Calculated properties

amorphous In-Ga oxide (In:Ga = 2:1), In atom (bonded to 6 O; 3.41 Å from the defect) at an O vacancy holding one H (charge -1; as H on metal; the missing O was bonded to 2 In and 1 Ga; nearest metals Ga at 1.5 Å, In at 2.0 Å, In at 2.6 Å, In at 3.2 Å and Ga at 3.2 Å) by r²SCAN (remark: not checked against measurements; a learned potential made the glass; it may ionize in a larger cell; metals trap two of the electrons, and in HSE06 such forms are almost never as stable as charge +1; without the cell's charged background, about 0.2 eV higher per unit of positive charge; with the core hole its sign may differ) → initial-state contribution to the In 1s binding energy shift from the average over In atoms in the defect-free film 0.20 eV, defect-induced initial-state shift in the In 1s binding energy of the same atom -0.01 eV
non-crystalline In–Ga–Zn oxide with [In]:[Ga]:[Zn] = 4:1:1, In atom (bonded to 5 O; 3.73 Å from the defect) at an O vacancy (charge +2; the missing O was bonded to 4 In; nearest metals In at 2.0 Å, In at 2.3 Å, In at 2.5 Å, In at 2.6 Å and In at 3.1 Å) by r²SCAN (remark: not checked against measurements; a learned potential made the glass; includes a lasting rearrangement of the glass; without the cell's charged background, about 0.2 eV higher per unit of positive charge; with the core hole its sign may differ) → initial-state contribution to the In 1s binding energy shift from the average over In atoms in the defect-free film 0.30 eV, defect-induced initial-state shift in the In 1s binding energy of the same atom 0.32 eV
non-crystalline In–Ga–Zn oxide with [In]:[Ga]:[Zn] = 2:1:1, In atom (bonded to 6 O; 3.27 Å from the defect) at interstitial H (charge +1; as a hydroxyl; nearest metals Zn at 2.5 Å, In at 2.5 Å, Ga at 2.7 Å, In at 2.7 Å and In at 2.9 Å) by r²SCAN (remark: not checked against measurements; a learned potential made the glass; includes a lasting rearrangement of the glass; without the cell's charged background, about 0.2 eV higher per unit of positive charge; with the core hole its sign may differ) → initial-state contribution to the In 1s binding energy shift from the average over In atoms in the defect-free film -0.27 eV, defect-induced initial-state shift in the In 1s binding energy of the same atom 0.14 eV
amorphous indium-zinc oxide (2:1 In:Zn), In atom (bonded to 5 O; 3.56 Å from the defect) at an O vacancy (charge 0; the missing O was bonded to 3 In; nearest metals In at 1.7 Å, In at 2.1 Å, In at 3.4 Å, In at 3.6 Å and In at 3.8 Å) by r²SCAN (remark: not checked against measurements; a learned potential made the glass; it may ionize in a larger cell; with the core hole its sign may differ) → initial-state contribution to the In 1s binding energy shift from the average over In atoms in the defect-free film -0.32 eV, defect-induced initial-state shift in the In 1s binding energy of the same atom -0.06 eV